Computed values

| compound | space group | functional | result |
|---|---|---|---|
| Y3AsSe2 | Immm | r2SCAN | PDOS(EF) of yttrium 4d orbitals per eV per atom of Y 0.67; PDOS(EF) of arsenic 4s orbitals per eV per atom of As 0.004; PDOS(EF) of arsenic 4p orbitals per eV per atom of As 0.075; PDOS(EF) of selenium 4p orbitals per eV per atom of Se 0.071 |
| AgAuSb | F-43m | r2SCAN | PDOS(EF) of silver 4d orbitals per eV per atom of Ag 0.075; PDOS(EF) of gold 5d orbitals per eV per atom of Au 0.11; PDOS(EF) of antimony 5s orbitals per eV per atom of Sb 0.017; PDOS(EF) of antimony 5p orbitals per eV per atom of Sb 0.64 |
| Hf2Rh5P | Pbam | r2SCAN | PDOS(EF) of hafnium 5d orbitals per eV per atom of Hf 0.018; PDOS(EF) of rhodium 4d orbitals per eV per atom of Rh 0.081; PDOS(EF) of phosphorus 3p orbitals per eV per atom of P 0.025 |
| Ca3ZnAl | Cmcm | r2SCAN | PDOS(EF) of calcium 3d orbitals per eV per atom of Ca 0.47; PDOS(EF) of zinc 3d orbitals per eV per atom of Zn 0.008; PDOS(EF) of aluminum 3p orbitals per eV per atom of Al 0.74 |